Simulation summary

At the r2SCAN+rVV10 level, Sn₉S₁₉ (R3m) (ISPIN = 1) shows a V/N of 26 Å³/atom. At the r2SCAN+rVV10 level, CsRbPbSn (C2/c) shows a calculated bandgap of 1.1 eV. According to r2SCAN, BeWN₂ (Pnnm) has a calculated bandgap of 1.4 eV. At the r2SCAN level, CuHgF₈ (P1̄) (remark: the magnetic order is undecided) shows a max. atomic moment of 0.56 μ_B, a μ0M of 0.09 T and a lowest energy among non-FM spin configurations, referenced to FM of 0.0 meV per magnetic atom.